Simulation summary

When the reaction Sc(MeCp)3(g) + SiH3Cl(g) → ScSi(s) + 3 cyclo[C(CH2)CHCHCHCH](g) + 5/2 H2(g) + HCl(g) is calculated with optB88-vdW//rev-vdW-DF2 (remark: this method missed its lab check, putting depositions too far uphill), the ΔE_el for the reaction is 6.27 eV, the Δ_rG at 200 °C, p_i = 1 bar for every gas is 2.80 eV, the Δ_rG at 300 °C, p_i = 1 bar for every gas is 2.19 eV and the Δ_rG at 400 °C, p_i = 1 bar for every gas is 1.58 eV.